[DFT (r2SCAN)] Mg2ZnBN3 (space group P63/mmc), T/K = 300: median v_g of heat-carrying phonons along the κ_max direction = 2.8 km s⁻¹, κ-weighted median phonon lifetime for transport along the most conductive direction = 12 ps
[r2SCAN+rVV10] Sr5Sn2As6 (space group Pbam), T/K = 300: median group velocity of heat-carrying phonons along the direction of lowest thermal conductivity = 1.7 km s⁻¹, median heat-carrier lifetime in the least thermally conductive direction = 13 ps
[r2SCAN+rVV10] HgGa4As4Se (space group R3m), T/K = 600: median group velocity of heat-carrying phonons along the direction of lowest thermal conductivity = 1.3 km s⁻¹, median heat-carrier lifetime in the least thermally conductive direction = 3.9 ps
[r2SCAN+U] MnVO4 (space group Imma), T/K = 600: median v_g of heat-carrying phonons along the κ_max direction = 3.2 km s⁻¹, κ-weighted median phonon lifetime for transport along the most conductive direction = 1.8 ps
[r2SCAN+U+rVV10] RbCrCl3 (space group P-1), T/K = 300: median v_g of heat-carrying phonons along the κ_max direction = 1.5 km s⁻¹, κ-weighted median phonon lifetime for transport along the most conductive direction = 1.4 ps
[DFT (r2SCAN)] NaLi2PO4 (space group Pnma), T/K = 300: median group velocity of heat-carrying phonons along the direction of lowest thermal conductivity = 2.9 km s⁻¹, median heat-carrier lifetime in the least thermally conductive direction = 7.8 ps
[DFT (r2SCAN)] Mg2PdO4 (space group Cmmm), T/K = 600: median group velocity of heat-carrying phonons along the direction of lowest thermal conductivity = 3.0 km s⁻¹, median heat-carrier lifetime in the least thermally conductive direction = 6.8 ps
[r2SCAN+rVV10] BaAgScTe3 (space group P21/m), at 300 K: median group velocity of heat-carrying phonons along the direction of lowest thermal conductivity = 1.2 km s⁻¹, median heat-carrier lifetime in the least thermally conductive direction = 22 ps
[DFT (r2SCAN)] Na2GeTeO6 (space group P-31c), at 600 K: median group velocity of heat-carrying phonons along the direction of lowest thermal conductivity = 2.1 km s⁻¹, median heat-carrier lifetime in the least thermally conductive direction = 4.7 ps
[DFT (r2SCAN)] RbErO2 (space group R-3m), T/K = 600: median v_g of heat-carrying phonons along the κ_max direction = 1.9 km s⁻¹, κ-weighted median phonon lifetime for transport along the most conductive direction = 3.5 ps
[DFT (r2SCAN)] layered lithium trititanate, T/K = 300: median group velocity of heat-carrying phonons along the direction of lowest thermal conductivity = 1.9 km s⁻¹, median heat-carrier lifetime in the least thermally conductive direction = 5.3 ps
[r2SCAN+U] Na2NiO2 (space group Cmc21), T/K = 600: median group velocity of heat-carrying phonons along the direction of lowest thermal conductivity = 2.3 km s⁻¹, median heat-carrier lifetime in the least thermally conductive direction = 1.4 ps
[DFT (r2SCAN)] SrBe2N2 (space group I4/mcm), T/K = 300: median group velocity of heat-carrying phonons along the direction of lowest thermal conductivity = 3.1 km s⁻¹, median heat-carrier lifetime in the least thermally conductive direction = 8.4 ps
[DFT (r2SCAN)] KCrS2 (space group R-3m), at 600 K: median group velocity of heat-carrying phonons along the direction of lowest thermal conductivity = 1.9 km s⁻¹, median heat-carrier lifetime in the least thermally conductive direction = 4.5 ps
[r2SCAN+rVV10] CrPTeS3 (space group C2/m), T/K = 600: median group velocity of heat-carrying phonons along the direction of lowest thermal conductivity = 1.2 km s⁻¹, median heat-carrier lifetime in the least thermally conductive direction = 22 ps
[r2SCAN+U] LiU3O8 (space group Amm2), T/K = 600: median group velocity of heat-carrying phonons along the direction of lowest thermal conductivity = 1.9 km s⁻¹, median heat-carrier lifetime in the least thermally conductive direction = 4.3 ps
[r2SCAN+rVV10] AuTe2S (space group P-1), T/K = 300: median group velocity of heat-carrying phonons along the direction of lowest thermal conductivity = 0.62 km s⁻¹, median heat-carrier lifetime in the least thermally conductive direction = 9.1 ps
[DFT (r2SCAN)] NaMnSb (space group P4/nmm), T/K = 300: median group velocity of heat-carrying phonons along the direction of lowest thermal conductivity = 1.2 km s⁻¹, median heat-carrier lifetime in the least thermally conductive direction = 18 ps
[r2SCAN+rVV10] Mn2TiTe6 (space group C2/m), T/K = 300: median v_g of heat-carrying phonons along the κ_max direction = 1.3 km s⁻¹, κ-weighted median phonon lifetime for transport along the most conductive direction = 14 ps
[DFT (r2SCAN)] shirokshinite (KNaMg2Si4O10F2), T/K = 300: median v_g of heat-carrying phonons along the κ_max direction = 3.5 km s⁻¹, κ-weighted median phonon lifetime for transport along the most conductive direction = 2.2 ps
[DFT (r2SCAN)] LaAuOSe (space group Cmme), T/K = 300: median group velocity of heat-carrying phonons along the direction of lowest thermal conductivity = 1.5 km s⁻¹, median heat-carrier lifetime in the least thermally conductive direction = 29 ps
[r2SCAN+U] MnRhTeO6 (space group P-31c), at 300 K: median v_g of heat-carrying phonons along the κ_max direction = 2.8 km s⁻¹, κ-weighted median phonon lifetime for transport along the most conductive direction = 9.9 ps
[r2SCAN+rVV10] Ba2LaMnSe5 (space group Cmc21), at 300 K: median group velocity of heat-carrying phonons along the direction of lowest thermal conductivity = 1.1 km s⁻¹, median heat-carrier lifetime in the least thermally conductive direction = 13 ps
[r2SCAN+rVV10] Cs3Fe2S4 (space group Pnma), T/K = 300: median group velocity of heat-carrying phonons along the direction of lowest thermal conductivity = 1.0 km s⁻¹, median heat-carrier lifetime in the least thermally conductive direction = 8.5 ps